## HfSb<sub>3</sub> (Cmcm, orthorhombic)
PET-OMat-S (machine-learned potential) results
formation energy: -0.23 eV/atom

## HfZn<sub>3</sub>Al<sub>3</sub> (R-3m, rhombohedral)
r²SCAN results
formation energy: -0.15 eV/atom

## Cs4Mg2SnSi (Amm2)
PBEsol+D3 results
formation energy: -0.09 eV/atom

## pyrite-type GeN<sub>2</sub>
r²SCAN results
formation energy: 0.19 eV/atom

## W3Te4 (R-3)
SOGGA results
remark: doubtful: it includes the strain energy of another functional's geometry
formation energy: -0.01 eV/atom

## ordered InAl<sub>0.5</sub>Ga<sub>0.5</sub>O<sub>3</sub> (Cm, monoclinic)
r²SCAN results
remark: doubtful: it includes the strain energy of another functional's geometry
formation energy: -2.20 eV/atom

## ordered Nb<sub>2</sub>Mn<sub>3</sub>Si<sub>0.5</sub>Ge<sub>0.5</sub> (P-3m1, trigonal)
HSE06 results
remark: doubtful
formation energy: 0.01 eV/atom

## Y<sub>3</sub>Mn<sub>4</sub>Sn<sub>4</sub> (Immm, orthorhombic)
r²SCAN results
formation energy: -0.49 eV/atom

## YSc<sub>5</sub>C<sub>2</sub> (C2/m, monoclinic)
r²SCAN+SOC results
formation energy: -0.39 eV/atom

## KLa<sub>2</sub>MnO<sub>5</sub> (Immm, orthorhombic)
PBEsol results
formation energy: -2.64 eV/atom

## Ta2NbP3 (R32)
PET-OMAD-S (machine-learned potential) results
formation energy: -1.05 eV/atom

## Co<sub>4</sub>PtNi (Pmm2, orthorhombic)
PBEsol results
formation energy: -0.01 eV/atom